DFT results

DFT (r2SCAN) run on K2Ag4Cr3O12 in P1 finished: calculated energy band gap = 1.66 eV
r2SCANh run on HgSO4 in C2/c finished: ΔE_f = -1.12 eV atom⁻¹; vs lab value: HgSO4 (Pmn21): formation enthalpy -707.5 kJ/mol (298 K)
r2SCAN+U run on NaMn2O4 in P2/m finished: density ρ = 3.82 g/cc
HSEsol run on Rb₂LiScP₂ in Ibam finished: average volume per atom = 26.5 A^3/atom